AlN (F-43m) by evGW@r2SCAN → computed energy band gap 5.58 eV [experimental value: band gap = 5.34 eV (zincblende)]